compound & symmetry & system & theory & remark & result \\
\hline
reaction AlCl2(OSiH3)(g) + e⁻ → AlCl2⁺(g) + SiH3O(g) + 2e⁻ & - & - & B2GP-PLYP-D3(BJ)//ωB97X-D3(BJ) & not checked against measurements & 0 K thermochemical limit for the reaction 13.57 eV \\
h-BN & P63/mmc & vacancy of B next to interstitial H, at the measured lattice, charge 0, spin 1, about C2v symmetry, nucleus: B with 3 N at 1.40 to 1.45 Å, 1.4 Å from the atom with the most spin, mean of 2 alike, the higher in isotropic coupling's size of 2 such & PBEsol on HSE06 geometries & - & a$_{iso}$(¹¹B) -5.81 MHz; b(¹¹B) (A∥ = a + 2b) 3.19 MHz; ¹¹B quadrupolar coupling constant C$_{Q}$ 3.17 MHz; Voronoi spin population of the atom 0.011 electrons \\
Mo-Al compound Mo$_{3}$Al & Pm-3n, #223 & isolated 0.46 nm thick (111) slab, 7 atomic layers, both faces Al-terminated, 300 K, current along [10-1] & RPBE on rescaled r²SCAN geometries & not checked against measurements & ballistic Landauer conductance per unit width at μ − E$_{F}$ = -0.2 eV 1.15 G₀/nm; ballistic Landauer conductance per unit width at μ − E$_{F}$ = -0.1 eV 1.89 G₀/nm; ballistic Landauer conductance per unit width at μ − E$_{F}$ = +0.1 eV 2.37 G₀/nm; ballistic Landauer conductance per unit width at μ − E$_{F}$ = +0.2 eV 2.45 G₀/nm \\
interstitial B at the coincidence interface of Al-terminated θ-CuAl2(001) with TiN(001) & - & one solute atom per 0.72 nm², matched at 1:4 surface cells, rotated by 0°, TiN strained by 0.3% and 0.3% & r2SCAN meta-GGA & not checked against measurements; an idealized interface, with no sites tried inside the TiN & energy of the solute at its most stable segregation site minus that at an interstitial site in bulk CuAl$_{2}$ -0.38 eV \\
reaction Ru(Me-amd)2(CO)2(g) → Ru(s) + 2 C2H4(g) + 4 HCN(g) + 2 CO(g) + 3 H2(g) & - & Me-amd: N,N'-dimethylacetamidinate & CCSD(T) with measured sublimation enthalpies & - & reaction enthalpy at 298 K 6.92 eV \\
H-covered 4H-SiC(000-1) with bilayer steps, apart from the reacting sites & - & reaction Al(CH3)3(g) → Al(CH3)2* + CH3* (dissociative adsorption) at two neighbouring atoms of a step's edge (bare Si and bare Si), 2.62 nm² cell & r²SCAN+rVV10 & - & d(Al-Si) of the new bond, product 2.46 Å; d(C-Si) of the new bond, product 1.90 Å \\
gas-phase electron-impact dissociative ionization e + RhCl(PF$_{3}$) → RhCl⁺ + PF$_{3}$ + 2e & - & - & r²SCAN-D4//ωB97X-D3(BJ) & not checked against measurements; a ground state's spin is unsure & 0 K thermochemical limit for the reaction 10.93 eV \\
(101)-oriented α-cristobalite SiO$_{2}$ with a single-silanol surface concentration of 4.9 × 10¹⁴ cm⁻² & - & Si atom (in C6H18N3Si; bonded to 3 N, and to O of the surface) of the adsorbed product of the step O-H* + SiH(NMe2)3 → O-Si(NMe2)3* + H2, coverage 0.61 per nm² & r²SCAN ΔSCF on r²SCAN+rVV10 geometries & its lab check passed, but had no case like this; the product may have lower forms & silicon 2p3/2 ionisation energy referred to the adsorbate-free surface's vacuum level after calibration against a single measured line 107.04 eV; Si 2p3/2 binding energy shift relative to the substrate peak -1.60 eV; Si 2p3/2 CLS in the initial-state approximation, relative to the substrate peak -1.24 eV; screening component of the substrate-referenced silicon 2p3/2 binding-energy shift -0.36 eV \\